DFT results

* cubic calcium monoaluminate (CaAl$_{2}$O$_{4}$) (No. 227): DFT (r2SCAN) crystal density 3.49 g/cm^3, formation energy with respect to competing phases 148 meV/atom, atomisation energy per atom 6.13 eV per atom [experimental value: CaAl2O4 (P21/c): density 2.98 g/cm³]